Calculated properties

According to vdW-DF3-opt2, substitutional Ga on the Zn site (Ga$_\text{Zn}$) in CdZnO$_{2}$ (I$\bar{4}$2d) (1 in 8) has a substitution energy of -1.19 eV.